With LAK on r²SCAN geometries, we obtain for a Zn atom (bonded to 5 O; 3.39 Å from the defect) at an O vacancy (charge 0; the missing O was bonded to 1 In and 3 Ga; nearest metals Ga at 1.4 Å, Ga at 1.5 Å, Ga at 2.4 Å, In at 2.4 Å and Ga at 3.2 Å) in a-In–Ga–Zn–O with cation ratio In:Ga:Zn = 1:3:2 (remark: such values missed their lab check; a learned potential made the glass) a ⁶⁷Zn quadrupole coupling constant (C_Q) of -17.8 MHz. Calculations on Si–Cl cleavage of SiCl(OH)2-Cl by F⁻ (in water) (3 extra explicit H2O, [etchant] = 1 M, associative pathway) with DLPNO-CCSD(T)/CBS//B3LYP-D4 plus ωB97M-V/SMD solvation (remark: this method missed its lab check) yield a Δ‡G at 25 °C (greatest increase from the reactants or any preceding local minimum) of 35.3 kJ mol⁻¹ and a log₁₀(k_TST/s⁻¹) per bond (25 °C, [etchant] = 1 M) of 6.6.